| Formula | Space group | Case | Functional | Result |
|---|---|---|---|---|
| Zr | - | (11-20) film, about 8 Å thick, with Hf for the outermost Zr | DFT-LDA | electronic density of states near the Fermi level (within about 0.2 eV) 1.265 states/eV per atom |
| CoAl7 | P2/m | - | DFT-LDA | electronic density of states near the Fermi level (within about 0.2 eV) 0.474 states/eV per atom |
| orthorhombic TaWN2(100) surface | Imm2, #44 | film thickness 8.8 Å | GGA-PBE | electronic density of states near the Fermi level (within about 0.2 eV) 0.364 states/eV per atom |
| layered LiMoO2(11-20) surface | R-3m, #166 | film thickness 4.1 Å | revPBE | electronic density of states near the Fermi level (within about 0.2 eV) 0.490 states/eV per atom |
| CrB-type calcium monosilicide(001) surface | - | film thickness 5.8 Å | RPBE | electronic density of states near the Fermi level (within about 0.2 eV) 1.101 states/eV per atom |
| PdTa2S2Se4 | C2/m | sheet, 1 layer | PBE+D3(BJ) | electronic density of states near the Fermi level (within about 0.2 eV) 0.163 states/eV per atom |
| omega-titanium | - | - | r²SCAN | electronic density of states near the Fermi level (within about 0.2 eV) 0.808 states/eV per atom; Fermi-surface average of v_F 2.160 10⁵ m/s |
| fluorite-type CoSi2 | Fm-3m | (111) surface, 15.3 Å film | DFT-LDA | electronic density of states near the Fermi level (within about 0.2 eV) 0.458 states/eV per atom |
| orthorhombic CoNiGeSi(010) surface | Pmc21, #26 | film thickness 11.6 Å | DFT-LDA | electronic density of states near the Fermi level (within about 0.2 eV) 0.357 states/eV per atom |
| CaPd2As2 | - | (100)-oriented slab, approximately 9 Å thick, indexed in the ordered unit cell, with Sb on the outermost As sites | r²SCAN | electronic density of states near the Fermi level (within about 0.2 eV) 0.478 states/eV per atom |
| Cu2Sb-type dimanganese arsenide(001) surface | - | film thickness 12.6 Å | GGA-PBE | electronic density of states near the Fermi level (within about 0.2 eV) 1.034 states/eV per atom; electron spin polarization in an energy window around E_F -40.52 %; largest atomic spin magnetic moment 3.307 μB |
| hexagonal barium disilicide (BaSi2) | P6/mmm, #191 | (11-20)-oriented surface, film thickness 12.3 Å | r²SCAN+SOC | electronic density of states near the Fermi level (within about 0.2 eV) 0.319 states/eV per atom |